r²SCAN gives tetragonal Pr$_5$Ga$_3$ (P4/ncc, No. 130) an intraband plasma frequency of 1.51 eV, a Fermi-surface rms average of v$_F$ of 1.86 ×10⁵ m/s, a ρ·λ of 43.9 ×10⁻¹⁶ Ω m², a minimum plasma frequency of 1.33 eV, an ω$_p$,max of 1.59 eV and a product of bulk resistivity and mean free path (ρ$_{0λ}$) along the optimal axis of 39.7 ×10⁻¹⁶ Ω m².
r²SCAN predicts that La2Co (C2/m) has an intraband plasma frequency of 2.75 eV, a Fermi-surface rms average of v$_F$ of 3.61 ×10⁵ m/s, a ρ·λ of 25.1 ×10⁻¹⁶ Ω m², a minimum plasma frequency of 1.78 eV, an ω$_p$,max of 3.42 eV and a product of bulk resistivity and mean free path (ρ$_{0λ}$) along the optimal axis of 17.8 ×10⁻¹⁶ Ω m².